First-principles data

compound  symmetry  case  method  result  experiment
orthorhombic AlCoY  Pnma  -  DFT (r2SCAN)  computed band gap 0.00 eV  -
Nb2O5  P21212  -  DFT (r2SCAN)  magnetic moment 0.00 μ_B/atom  -
(0001) hexagonal Ru₃B₂ surface  P-62m  slab: large  DFT (r2SCAN)  meta-GGA (r2SCAN) adsorption energy for *N -1.69 eV; meta-GGA (r2SCAN) adsorption energy for *O -1.17 eV; r2SCAN adsorption energy of N relative to that of O -0.52 eV  -
(001) tetragonal Cd₂Os₂Ti₃ surface  I4/mmm  -  DFT (r2SCAN)  specific surface energy 0.69 J/m²  -
K3TiS3  Cmce  (100) surface  DFT (r2SCAN)  specific surface energy 0.21 J/m²  -
trigonal Al₁₉Ir₈Li₉  P-31m  -  DFT (r2SCAN)  bulk modulus K 135 GPa  -
(100) cubic MoTi surface  Pm-3m  -  DFT (r2SCAN)  specific surface energy 2.22 J/m²  -
triclinic MoGa₇In₈F₃₂  P-1  -  DFT (r2SCAN)  shear elastic modulus 16 GPa; E-modulus 40 GPa  -
(20-1) monoclinic GaTa₃Si₅ surface  C2  -  DFT (r2SCAN)  specific surface energy 2.08 J/m²  -
(105) tetragonal Tc₂V₂Ti surface  P4/mmm  -  DFT (r2SCAN)  work function 4.68 eV  -
orthorhombic Ca₃AsN  Cmcm  -  DFT (r2SCAN)  magnetic moment 0.00 μ_B/atom  -
cubic Ti₃Mg₂O₈  P4₃32  -  hybrid DFT (HSE06)  computed min. direct gap 5.27 eV  -
trigonal Ga₅In₃O₉N₂  P3m1  -  hybrid DFT (HSE06)  volume per atom 11.5 Å³ per atom  -
monoclinic MgBi₂O₄  C2/m  -  DFT (r2SCAN)  shear elastic modulus 35 GPa; E-modulus 87 GPa  -
orthorhombic Ti₄ScN₅  Immm  -  DFT (r2SCAN)  formation energy per atom -1.99 eV per atom  -
rhombohedral Hf₂Bi₂Rb₄O₉  R-3m  -  DFT (r2SCAN)  magnetic moment 0.00 μ_B/atom  -
(01-1) triclinic Cu₄O₄N surface  P-1  -  r2SCAN+U+rVV10  specific surface energy 1.11 J/m²  -
triclinic AsTeS₂  P1  point defect Ge_As  the study of a defect (r2SCAN+rVV10, along one configuration coordinate)  Huang-Rhys factor of the defect 20.5; acceptor-related photoluminescence bandwidth (room temperature) 0.38 eV  -
Ca7ZnMn8Te8O48  P312  -  r2SCAN+U  bulk modulus K 119 GPa  -
PbVO3  P4mm  -  r2SCAN+rVV10  maximum on-site magnetic moment 0.69 μB; net magnetization 0.00 T; E(lowest non-FM order) − E(FM) -23 meV per magnetic atom  -
rhombohedral ThSiN  R-3m  -  DFT (r2SCAN)  magnetic moment 0.00 μ_B/atom  -
(110) cubic HfSr₂SiO₆ surface  Fm-3m  -  DFT (r2SCAN)  specific surface energy 1.63 J/m²  -
cubic NiSrSi  P2₁3  -  DFT (r2SCAN)  magnetic moment 0.00 μ_B/atom  -
tetragonal TaTi₂Si₂  P4/mbm  -  DFT (r2SCAN)  magnetic moment 0.00 μ_B/atom  -
orthorhombic BaGeO₃  Pnma  -  DFT (r2SCAN)  ρ_calc 5.19 g cm⁻³; atomization energy per atom 5.32 eV per atom  BaGeO3 (hexagonal): density = 4.73 g/cm³
cubic AgSbO₃  Pn-3  -  DFT (r2SCAN)  ρ_calc 6.62 g cm⁻³; decomposition energy (negative if stable) 46 meV per atom; atomization energy per atom 3.86 eV per atom  -
trigonal Mo₂CrMgK₄O₁₂  P-3  element: O  DFT (r2SCAN)  E_f(V_O) at the surface 4.76 eV  -
tetragonal Sr₂Ge₄TeO₁₂  P4/nbm  -  hybrid DFT (HSE06)  computed min. direct gap 4.27 eV; computed Eg (with SOC) 3.99 eV  -
monoclinic La₆GeTe₇  P2₁  -  hybrid DFT (HSE06)  computed min. direct gap 0.69 eV  -
monoclinic Nb₈La₃O₂₄  C2/m  -  DFT (r2SCAN)  bulk modulus K 193 GPa  -
tetragonal Pd₂CuLaS₄  P4₂/mmc  -  DFT (r2SCAN)  ρ_calc 5.86 g cm⁻³; atomization energy per atom 4.53 eV per atom; DOS at the Fermi level 0.31 per eV per atom  -
rhombohedral CdClF  R-3m  -  HSE06+D3  computed min. direct gap 4.67 eV; computed Eg (with SOC) 4.60 eV; ρ_calc 4.96 g cm⁻³; decomposition energy (negative if stable) 3 meV per atom  -